Simulation summary

We ran DD-PBE0 on HSE06 geometries on Sr on Hf's site next to Sr on Hf's site in HfO2 [Pca21] (charge -1, spin 1/2, about C1 symmetry, nucleus: Sr with 8 O at 2.33 to 2.96 Å, part of the defect, 2.33 Å from the atom with the most spin) (remark: the electron may be partly the host's own; the isotropic part lacks core polarization) and found that its a_iso(⁸⁷Sr) is -18.9 MHz and its dipolar hyperfine coupling constant T of ⁸⁷Sr (A∥ = a_iso + 2T) is -6.98 MHz.